Simulation summary

MnCu₄ZnAl₂ (P4/mmm, #123) | DFT (LDA) | magnetization M: 0.37 Bohr magnetons per atom
Zr₃CuAuIn (P4/mmm, #123), superlattice, 1/1 stacking | DFT-PBEsol | electronic density of states near the Fermi level (within about 0.4 eV): 0.893 states/eV per atom
SrCaMg2Cu4 (P4/mmm), 1 + 1 superlattice | hybrid DFT (HSE06) | electronic density of states near the Fermi level (within about 0.4 eV): 0.342 states/eV per atom
gadolinium indate (P3̄m1, #164), superlattice, 2/2 stacking | DFT (r2SCAN) | ΔE_f: -2.70 eV/atom
Na₂SrCaSb₂ (P4̄m2, #115), superlattice, 2/2 stacking | DFT-PBEsol (remark: doubtful) | harmonic mean of the directional hole effective masses: 3.247 m₀
Mg₂Cd₂CoCu₃ (P4mm, #99), superlattice, 1/1 stacking | hybrid DFT (HSE06) | computed electronic band gap: 0.00 eV
MnIr2Co (P4/mmm) | vdW-DF-C09 | magnetization M: 0.47 Bohr magnetons per atom
Ba₂CPNI₂ (Cm, #8) | DFT-PBEsol (remark: doubtful) | harmonic mean of the directional hole effective masses: 1.404 m₀